DFT results

Compound	Symmetry	Theory	Remark	Calculated energy band gap [eV]
BiAs	R3m	rSCAN	doubtful: so small a gap may close between the k-points	0.02
Pb₂Zr₂Se₃Te₃	Amm2	rev-vdW-DF2	-	0.00